VTaPdS6 [Cm] by r²SCAN+rVV10 (remark: the magnetic order is undecided) -> net moment 0.01 μB per atom
Tb2HfN2S2 [P2/m] by r2SCAN (remark: 4f moments left out) -> net moment 0.00 μB per atom
Co2AcAs2 [I4/mmm] by r2SCAN (remark: the magnetic order is undecided) -> net moment 0.40 μB per atom
PdMgSm [P-62m] by r2SCAN (remark: 4f moments left out) -> net moment 0.00 μB per atom
Ru4SiP [Pmc21] by r2SCAN -> net moment 0.15 μB per atom
Mg2BaF6 [C2/m] by r2SCAN -> net moment 0.00 μB per atom
Ga2SeS2 [Imm2] by r²SCAN+rVV10 -> net moment 0.00 μB per atom
AcPd2Pb [Pmma] by r²SCAN+rVV10 -> net moment 0.00 μB per atom